Simulation summary

DFT (r2SCAN) predicts that D019 PuGa$_{3}$ has a net spin moment of 0.00 Bohr magnetons per atom. r2SCAN+U gives perovskite MnTiO$_{3}$ a net spin moment of 0.00 Bohr magnetons per atom. DFT (r2SCAN) gives SrIr$_{2}$Al$_{3}$ in Cmcm, orthorhombic a net spin moment of 0.00 Bohr magnetons per atom. DFT (r2SCAN) predicts that eta-Nb$_{3}$Cr$_{3}$C has a net spin moment of 0.00 Bohr magnetons per atom. DFT (r2SCAN) gives Fe$_{2}$ReAl in Fm$\bar{3}$m, cubic a net spin moment of 0.00 Bohr magnetons per atom. DFT (r2SCAN) predicts that Heusler Co$_{2}$MnSb in Fm$\bar{3}$m, cubic has a net spin moment of 1.50 Bohr magnetons per atom. r2SCAN+rVV10 gives AgGa(SeO$_{4}$)$_{2}$ in R$\bar{3}$, rhombohedral a net spin moment of 0.00 Bohr magnetons per atom. r2SCAN+rVV10 gives KAg$_{2}$Te$_{2}$ in P2$_{1}$/m, monoclinic a net spin moment of 0.00 Bohr magnetons per atom. DFT (r2SCAN) predicts that NiRhAl$_{2}$ in P4/mmm, tetragonal has a net spin moment of 0.00 Bohr magnetons per atom. DFT (r2SCAN) predicts that CrNi$_{3}$Sb$_{4}$ in P$\bar{3}$m1, trigonal (remark: the magnetic order is undecided) has a net spin moment of 0.46 Bohr magnetons per atom. hybrid DFT (HSE06) gives K$_{2}$BaMnV$_{2}$O$_{8}$ in P$\bar{3}$m1, trigonal (remark: the magnetic order is undecided) a net spin moment of 0.36 Bohr magnetons per atom. r2SCAN+rVV10 gives antifluorite Li$_{2}$Te a net spin moment of 0.00 Bohr magnetons per atom.